| crystal | functional | remark | segregation energy relative to the most stable site in bulk Cu (negative = favourable) [eV] |
|---|---|---|---|
| Cl diffusion along the Σ5 (210)[001] symmetric tilt grain boundary in fcc Cu | r²SCAN | this method missed its lab check | -1.37 |